rhombohedral Sc₄PdZnGa₂ (space group R3̄m, #166); r2SCAN; electrons per atom (filled shells, Sc 3d) 1.9; band centre from the Fermi level (filled shells, Sc 3d) -1.99 eV; electrons per atom (filled shells, Pd 4d) 9.3; band centre from the Fermi level (filled shells, Pd 4d) -3.59 eV; electrons per atom (filled shells, Zn 3d) 9.9; band centre from the Fermi level (filled shells, Zn 3d) -7.51 eV
Ra3Zr2S7 (space group I4/mmm); r2SCAN+rVV10; electrons per atom (filled shells, Zr 4d) 2.7; electrons per atom (filled shells, S 3p) 5.0; band centre from the valence band top (filled shells, S 3p) -1.94 eV
monoclinic SiC₃H₉Cl (space group P2₁/m, #11); r2SCAN+rVV10; electrons per atom (filled shells, Si 3p) 1.9; electrons per atom (filled shells, C 2p) 3.7; band centre from the valence band top (filled shells, C 2p) -2.63 eV; electrons per atom (filled shells, H 1s) 0.8; band centre from the valence band top (filled shells, H 1s) -4.98 eV; electrons per atom (filled shells, Cl 3p) 5.5
rhombohedral ordered In₀.₅Al₀.₅F₃ (space group R3̄, #148); r2SCAN; electrons per atom (filled shells, F 2p) 5.7; band centre from the valence band top (filled shells, F 2p) -1.42 eV
rhombohedral Ba₈As₃PI₄ (space group R3̄m, #166); r2SCAN+rVV10; electrons per atom (filled shells, P 3p) 5.0; band centre from the valence band top (filled shells, P 3p) -0.36 eV; electrons per atom (filled shells, I 5p) 5.7; band centre from the valence band top (filled shells, I 5p) -3.52 eV
Ba3SnTe4 (space group P4/mmm); r2SCAN+rVV10; electrons per atom (filled shells, Ba 5p) 6.0; band centre from the valence band top (filled shells, Ba 5p) -12.83 eV; electrons per atom (filled shells, Sn 5s) 1.9; band centre from the valence band top (filled shells, Sn 5s) -5.87 eV; electrons per atom (filled shells, Sn 5p) 1.8; electrons per atom (filled shells, Te 5s) 1.8
orthorhombic BaY₂Se₄ (space group Pnma, #62); r2SCAN+rVV10; electrons per atom (filled shells, Ba 5p) 6.0; band centre from the valence band top (filled shells, Ba 5p) -12.47 eV; electrons per atom (filled shells, Y 4d) 1.7; electrons per atom (filled shells, Se 4p) 4.9; band centre from the valence band top (filled shells, Se 4p) -1.82 eV
monoclinic NiPd₂Cu₆ (space group C2/m, #12); r2SCAN; electrons per atom (filled shells, Ni 3d) 8.9; band centre from the Fermi level (filled shells, Ni 3d) -1.52 eV; electrons per atom (filled shells, Pd 4d) 9.5; band centre from the Fermi level (filled shells, Pd 4d) -3.15 eV; electrons per atom (filled shells, Cu 3d) 9.8; band centre from the Fermi level (filled shells, Cu 3d) -2.72 eV